r2SCAN gives Ir1 Pt1 W1 (Imm2, no. 44) a small-sphere absorption in water over the 400–700 nm range of 7.3 μm²/μm³ and a small-sphere absorption in water over the 700–1350 nm range of 3.4 μm²/μm³.

r2SCAN+rVV10 gives Cl1 I2 La1 (Cmcm, no. 63) an enthalpy of formation of -2.11 eV atom⁻¹.